Simulation summary

Task: estimate the HSE06 ΔSCF on r2SCAN+rVV10 geometries result for a surface O atom (bonded to Hf, and to Ti of the adsorbate; 0.1 Å below the adsorbate-free surface's top heavy atom) beside the adsorbed product of the step O-H* + Ti(OiPr)4 → O-Ti(OiPr)3* + iPrOH on a-HfO2 functionalized with OH at 6.7 groups/nm² (at a coverage of 0.84/nm²) (remark: its lab check passed, but had no case like this; one small patch, and a learned potential made the glass; the product may have lower forms).
Answer: O 1s core-level binding energy (CLBE, from the surface's pre-adsorption vacuum level, aligned to one measured peak) 534.46 eV and O 1s relative binding energy (substrate line set to zero) 0.11 eV

Task: estimate the PBEsol ΔSCF on r2SCAN+rVV10 geometries result for an O atom (in C8H19HfN2O2; bonded to C and Hf; one of 2 alike) of the adsorbed product of the step O-Hf(NEtMe)3* + AcOH → O-Hf(NEtMe)2(OAc)* + HNEtMe (earlier: Hf(NEtMe)4 binds at O-H and loses NEtMe as HNEtMe) on low-cristobalite SiO2 (101) facet terminated by single silanols at 4.9/nm² (at a coverage of 0.61/nm²) (remark: its lab check passed, but had no case like this; the product may have lower forms).
Answer: O 1s core-level binding energy (CLBE, from the surface's pre-adsorption vacuum level, aligned to one measured peak) 537.66 eV and O 1s relative binding energy (substrate line set to zero) -0.29 eV

Task: estimate the PBEsol ΔSCF on r2SCAN+rVV10 geometries result for an O atom (bonded to H and P; accepting an H bond from O, donating an H bond to O) of intact adsorbed BuPO3H2 on a-Al2O3 functionalized with OH at 7.2 groups/nm² (at a coverage of 0.45/nm²) (remark: its lab check passed, but had no case like this; one small patch, and a learned potential made the glass; the surface is metastable, as it has a lower form).
Answer: O 1s core-level binding energy (CLBE, from the surface's pre-adsorption vacuum level, aligned to one measured peak) 538.34 eV and O 1s relative binding energy (substrate line set to zero) 2.30 eV